DFT results

At the r2SCAN meta-GGA level, ordered Mg0.8Zn0.2O (space group R-3m, No. 166) (+1.6% biaxial strain in the (0001) plane) shows an E(ε) − E(0) of 5.575 meV atom⁻¹ and an average in-plane stress (σxx + σyy)/2 (tensile > 0) of 6.106 GPa.